HSE gives Zr2N2Te (space group P6_3/mmc) (at p = 5 GPa) a calculated band gap of 0.0 eV.
vdW-DF-cx gives Na3MnH6 (space group R-3) a calculated band gap of 0.0 eV.
AM05 predicts that La2CrMoO8 (space group C2) (+3% uniaxial strain along [001]) has a calculated band gap of 0.0 eV.
SOGGA11 gives K2BeGeTe4 (space group I-4) (+2% equibiaxial strain in (001)) a calculated band gap of 1.1 eV.
HSE predicts that sodium metagallate (space group R-3m) (+3% equibiaxial strain in (0001)) has a calculated band gap of 4.6 eV.
AM05 predicts that Ca4Au4AsP3 (space group Fmm2) has a calculated band gap of 0.0 eV.
HISS predicts that Ti2IrN (space group R-3m) has a calculated band gap of 0.0 eV.
HLE16 predicts that CsKRb2Li4Te4 (space group I4mm) has a calculated band gap of 3.7 eV.
CAM-B3LYP gives θ-Al2O3 (space group C2/m) (+2% biaxial strain in the (001) plane, other dimensions held) a calculated band gap of 9.6 eV. When unstrained Al2O3 (θ, C2/m) is measured, the band gap is 7.4 eV.
HSE predicts that LaScIr (space group P4/nmm) has a calculated band gap of 0.0 eV.
r2SCANh predicts that AuAsO4 (space group I-4) has a calculated band gap of 3.3 eV.
r2SCAN+D3(BJ) predicts that In2Al5P3Sb4 (space group R3m) has a calculated band gap of 0.3 eV.
HSEsol predicts that Si5C (space group P3m1) has a calculated band gap of 0.0 eV.
HSE predicts that BaZn2Sn (space group R-3m) has a calculated band gap of 0.0 eV.
PBEsol+D3(BJ) predicts that Al2BP2As (space group I-4m2) (-1% axial strain in the [100] direction) has a calculated band gap of 0.5 eV.
r²SCAN gives KNaCdSe2 (space group I-4m2) a calculated band gap of 1.5 eV.